DFT results

DFT (PBEsol) gives a copper atom occupying a palladium lattice site (Cu_Pd) in L12 FePd3 (1 of 24 replaced) a length of lattice vector a of 3.818 angstrom, a mean distance between the dopant and its 12 nearest neighbours of 2.672 angstrom and a change in average atomic volume of -0.651 %.
hybrid DFT (HSE06) gives a neutral tin self-interstitial (Sn_i) in Hf5 Sn3 (P6_3/mcm) (32-atom supercell) a DOS near EF (about ±0.4 eV) of 0.369 states/eV per atom.
DFT (PBEsol) predicts that Ga1 Ni2 V1 (I4/mmm) has a DOS near EF (about ±0.2 eV) of 0.914 states/eV per atom, a mean Fermi speed of 2.047 10⁵ m/s, a polycrystalline shear modulus in the Voigt-Reuss-Hill approximation of 44.95 GPa, a Young's modulus E in the Hill approximation of 125.7 GPa, an elastic modulus C11 of 313.9 GPa and an elastic modulus C12 of 100.9 GPa.
DFT-LDA predicts that a zinc atom occupying an aluminum lattice site (Zn_Al) (12-fold site) in Al3 Co3 Ti2 (P4mm) (1 of 12 replaced) (remark: doubtful: it includes the strain energy of another functional's geometry) has a substitutional energy of 0.35 eV.
DFT (PBEsol) predicts that Se1 Te1 Zn2 (I-42d) has a hole effective mass (harmonic mean over directions) of 0.221 mₑ, a polycrystalline shear modulus in the Voigt-Reuss-Hill approximation of 26.30 GPa, a Young's modulus E in the Hill approximation of 68.38 GPa, an elastic modulus C11 of 79.32 GPa and an elastic modulus C12 of 45.68 GPa.
DFT (r2SCAN) gives a (100) slab of Cu1 Ge1 Ti1 (I4/mmm) (10.8 Å thick) a DOS near EF (about ±0.2 eV) of 0.550 states/eV per atom.
DFT (r2SCAN) predicts that Ni2 Sn1 (P6_3/mmc) has a DOS near EF (about ±0.2 eV) of 0.599 states/eV per atom.
vdW-DF-cx predicts that P3 Pd3 Sr2 (Immm) has a DOS near EF (about ±0.4 eV) of 0.370 states/eV per atom.
SevenNet-0 (machine-learned potential) gives Au2 Ge1 Sb1 (R-3m) (remark: doubtful: it relaxed to a cell whose proportions differ from the given one's by over 8%) an atomic volume of 21.7 Å3/atom.
DFT (PBEsol) predicts that the (10-10) surface of IrAl2 (P-62m) (6.1 Å film) has a γ_surf of 1.99 J m⁻².
DFT (r2SCAN) predicts that Ag3 Au1 Sn2 Te8 Ti2 (C2) (remark: doubtful: the gap is so narrow that the bands may be inverted) has a hole effective mass (harmonic mean over directions) of 0.227 mₑ.
DFT (PBEsol) gives Sc4HfAl2 (R-3m) a compression modulus of 72 GPa.
PET-OMat-S (machine-learned potential) predicts that an iridium atom occupying a rhodium lattice site (Ir_Rh) (next to 12 Rh) in Rh7 Ta1 (Fm-3m) (1 of 28 replaced) has a substitutional energy of -0.15 eV.
DFT (r2SCAN) predicts that ZnW2Cu12 (C2/m) has an average distance from W to its 12 nearest neighbors of 2.649 angstrom and an average distance from Zn to its 12 nearest neighbors of 2.649 angstrom.
AM05 gives Nb1 Pd12 Ta1 Zn2 (I4/mmm) a calculated energy band gap of 0.00 eV.
r2SCAN+SOC gives a neutral niobium self-interstitial (Nb_i) in Mo1 Nb2 S8 Ta1 (Pmm2) (24-atom supercell, elemental reference states) (remark: doubtful: it includes the strain energy of another functional's geometry) a defect formation enthalpy ΔHf of -2.37 eV.